DFT results

crystal & symmetry & case & theory & remark & formation energy [eV] \\
\hline
ZrNbCu2Si4 & P4mm, tetragonal & neutral point defect V_Cu, 32-atom cell, from the pure elements & PET-OMat-S (machine-learned potential) & - & 1.08 \\
SnIn2GeP4 & Fmm2, orthorhombic & neutral point defect V_P (site 1 of 2), 32-atom cell, from the pure elements & r2SCAN & doubtful & 0.39 \\